DFT results

* rhombohedral ZnGa$_{4}$As$_{4}$S [R3m, rhombohedral]: r²SCAN lattice thermal conductivity along a at 300 K by the Boltzmann equation in r2SCAN 22.29 W/(m K), lattice thermal conductivity along b at 300 K by the Boltzmann equation in r2SCAN 22.29 W/(m K), lattice thermal conductivity along c at 300 K by the Boltzmann equation in r2SCAN 17.10 W/(m K), free path beyond which half of the heat is carried at 300 K by the Boltzmann equation in r2SCAN 201.7 nm, mean lattice thermal conductivity with one isotope of each element at 300 K by the Boltzmann equation in r2SCAN 20.95 W/(m K), share of the heat-carrying phonons' scattering that is by four-phonon collisions at 300 K by the Boltzmann equation in r2SCAN 9.0 %
* tetragonal TaVO$_{4}$ [I4$_{1}$md, tetragonal]: r²SCAN (remark: without scattering by spins) lattice thermal conductivity along a at 300 K by the Boltzmann equation in r2SCAN 11.13 W/(m K), lattice thermal conductivity along b at 300 K by the Boltzmann equation in r2SCAN 11.13 W/(m K), lattice thermal conductivity along c at 300 K by the Boltzmann equation in r2SCAN 10.60 W/(m K), mean lattice thermal conductivity with one isotope of each element at 300 K by the Boltzmann equation in r2SCAN 10.95 W/(m K), lattice thermal conductivity in its best direction at 300 K by the Boltzmann equation in r2SCAN 11.13 W/(m K)
* orthorhombic Zn$_{2}$GaO$_{2}$N [Cmc2$_{1}$, orthorhombic]: r²SCAN lattice thermal conductivity along a at 300 K by the Boltzmann equation in r2SCAN 33.05 W/(m K), lattice thermal conductivity along b at 300 K by the Boltzmann equation in r2SCAN 37.32 W/(m K), lattice thermal conductivity along c at 300 K by the Boltzmann equation in r2SCAN 39.97 W/(m K), free path beyond which half of the heat is carried at 300 K by the Boltzmann equation in r2SCAN 206.4 nm, mean lattice thermal conductivity with one isotope of each element at 300 K by the Boltzmann equation in r2SCAN 38.86 W/(m K), share of the heat-carrying phonons' scattering that is by four-phonon collisions at 300 K by the Boltzmann equation in r2SCAN 7.5 %
* zincospiroffite (Zn$_{2}$Te$_{3}$O$_{8}$): r²SCAN lattice thermal conductivity along a at 300 K by the Boltzmann equation in r2SCAN 1.93 W/(m K), lattice thermal conductivity along b at 300 K by the Boltzmann equation in r2SCAN 1.65 W/(m K), lattice thermal conductivity along c at 300 K by the Boltzmann equation in r2SCAN 1.98 W/(m K), free path beyond which half of the heat is carried at 300 K by the Boltzmann equation in r2SCAN 12.3 nm, mean lattice thermal conductivity with one isotope of each element at 300 K by the Boltzmann equation in r2SCAN 1.81 W/(m K), share of the heat-carrying phonons' scattering that is by four-phonon collisions at 300 K by the Boltzmann equation in r2SCAN 16.4 %
* orthorhombic SrV$_{2}$O$_{5}$ [Pmmn, orthorhombic]: r²SCAN (remark: without scattering by spins) lattice thermal conductivity along a at 300 K by the Boltzmann equation in r2SCAN 9.54 W/(m K), lattice thermal conductivity along b at 300 K by the Boltzmann equation in r2SCAN 6.71 W/(m K), lattice thermal conductivity along c at 300 K by the Boltzmann equation in r2SCAN 4.36 W/(m K), mean lattice thermal conductivity with one isotope of each element at 300 K by the Boltzmann equation in r2SCAN 6.89 W/(m K), lattice thermal conductivity in its best direction at 300 K by the Boltzmann equation in r2SCAN 9.54 W/(m K)
* BaThN2 [P63/mmc]: r²SCAN lattice thermal conductivity along a at 300 K by the Boltzmann equation in r2SCAN 4.73 W/(m K), lattice thermal conductivity along b at 300 K by the Boltzmann equation in r2SCAN 4.73 W/(m K), lattice thermal conductivity along c at 300 K by the Boltzmann equation in r2SCAN 3.86 W/(m K), free path beyond which half of the heat is carried at 300 K by the Boltzmann equation in r2SCAN 13.2 nm, mean lattice thermal conductivity with one isotope of each element at 300 K by the Boltzmann equation in r2SCAN 4.45 W/(m K), share of the heat-carrying phonons' scattering that is by four-phonon collisions at 300 K by the Boltzmann equation in r2SCAN 8.0 %
* AgCu2AsS4 [I-42m]: r²SCAN lattice thermal conductivity along a at 300 K by the Boltzmann equation in r2SCAN 1.34 W/(m K), lattice thermal conductivity along b at 300 K by the Boltzmann equation in r2SCAN 1.34 W/(m K), lattice thermal conductivity along c at 300 K by the Boltzmann equation in r2SCAN 1.06 W/(m K), free path beyond which half of the heat is carried at 300 K by the Boltzmann equation in r2SCAN 18.0 nm, mean lattice thermal conductivity with one isotope of each element at 300 K by the Boltzmann equation in r2SCAN 1.25 W/(m K), share of the heat-carrying phonons' scattering that is by four-phonon collisions at 300 K by the Boltzmann equation in r2SCAN 26.3 %
* monoclinic LaV$_{3}$O$_{9}$ [P2$_{1}$/m, monoclinic]: r²SCAN lattice thermal conductivity along a at 300 K by the Boltzmann equation in r2SCAN 1.69 W/(m K), lattice thermal conductivity along b at 300 K by the Boltzmann equation in r2SCAN 2.81 W/(m K), lattice thermal conductivity along c at 300 K by the Boltzmann equation in r2SCAN 1.96 W/(m K), free path beyond which half of the heat is carried at 300 K by the Boltzmann equation in r2SCAN 9.9 nm, mean lattice thermal conductivity with one isotope of each element at 300 K by the Boltzmann equation in r2SCAN 2.12 W/(m K), share of the heat-carrying phonons' scattering that is by four-phonon collisions at 300 K by the Boltzmann equation in r2SCAN 12.5 %
* rhombohedral CaGe(BO$_{3}$)$_{2}$ [R-3, rhombohedral]: r²SCAN lattice thermal conductivity along a at 300 K by the Boltzmann equation in r2SCAN 15.45 W/(m K), lattice thermal conductivity along b at 300 K by the Boltzmann equation in r2SCAN 15.45 W/(m K), lattice thermal conductivity along c at 300 K by the Boltzmann equation in r2SCAN 8.37 W/(m K), free path beyond which half of the heat is carried at 300 K by the Boltzmann equation in r2SCAN 47.2 nm, mean lattice thermal conductivity with one isotope of each element at 300 K by the Boltzmann equation in r2SCAN 13.39 W/(m K), share of the heat-carrying phonons' scattering that is by four-phonon collisions at 300 K by the Boltzmann equation in r2SCAN 3.3 %
* TiSn3O8 [Cmmm]: r²SCAN lattice thermal conductivity along a at 300 K by the Boltzmann equation in r2SCAN 18.81 W/(m K), lattice thermal conductivity along b at 300 K by the Boltzmann equation in r2SCAN 21.85 W/(m K), lattice thermal conductivity along c at 300 K by the Boltzmann equation in r2SCAN 28.08 W/(m K), free path beyond which half of the heat is carried at 300 K by the Boltzmann equation in r2SCAN 57.3 nm, mean lattice thermal conductivity with one isotope of each element at 300 K by the Boltzmann equation in r2SCAN 23.55 W/(m K), share of the heat-carrying phonons' scattering that is by four-phonon collisions at 300 K by the Boltzmann equation in r2SCAN 4.1 %
* monoclinic Cd$_{2}$Ge$_{2}$Sb$_{3}$P [C2, monoclinic]: r²SCAN+rVV10 lattice thermal conductivity along a at 300 K by the Boltzmann equation in r2SCAN 4.05 W/(m K), lattice thermal conductivity along b at 300 K by the Boltzmann equation in r2SCAN 4.41 W/(m K), lattice thermal conductivity along c at 300 K by the Boltzmann equation in r2SCAN 4.16 W/(m K), free path beyond which half of the heat is carried at 300 K by the Boltzmann equation in r2SCAN 101.4 nm, mean lattice thermal conductivity with one isotope of each element at 300 K by the Boltzmann equation in r2SCAN 4.21 W/(m K), share of the heat-carrying phonons' scattering that is by four-phonon collisions at 300 K by the Boltzmann equation in r2SCAN 15.9 %
* orthorhombic CaSn$_{2}$O$_{3}$ [Pnma, orthorhombic]: r²SCAN+rVV10 lattice thermal conductivity along a at 300 K by the Boltzmann equation in r2SCAN 10.26 W/(m K), lattice thermal conductivity along b at 300 K by the Boltzmann equation in r2SCAN 2.47 W/(m K), lattice thermal conductivity along c at 300 K by the Boltzmann equation in r2SCAN 5.49 W/(m K), free path beyond which half of the heat is carried at 300 K by the Boltzmann equation in r2SCAN 73.2 nm, share of the heat-carrying phonons' scattering that is by four-phonon collisions at 300 K by the Boltzmann equation in r2SCAN 7.0 %, lattice thermal conductivity in r2SCAN with dispersion forces at 300 K in the best direction 10.3 W/(m K)